- α-cristobalite SiO2(101) with 4.9 single silanols per nm², C atom (in C12H21O5Ti; bonded to 3 H and C; C-C 1.49 Å) of the adsorbed product of the step O-Ti(C5Me5)(OMe)2* + O3 → O-Ti(OMe)2(C5Me5O3)* (earlier: Ti(C5Me5)(OMe)3 binds at O-H and loses OMe as MeOH), coverage 0.61 per nm²: HSE06 ΔSCF on r2SCAN+rVV10 geometries (remark: its lab check passed, but had no case like this; the product may have lower forms) BE(C 1s) relative to E_vac of the surface prior to adsorption (single-line experimental calibration) 291.19 eV
- hydroxylated monoclinic HfO₂ (-111) facet with 2.3 terminal OH and 2.3 μ-OH groups per nm², C atom (bonded to H, 2 C and Ru; one of 5 alike) of intact adsorbed RuCpEt(CO)2, coverage = 0.76/nm2: r2SCAN ΔSCF on r2SCAN+rVV10 geometries (remark: its lab check passed, but had no case like this) BE(C 1s) relative to E_vac of the surface prior to adsorption (single-line experimental calibration) 290.47 eV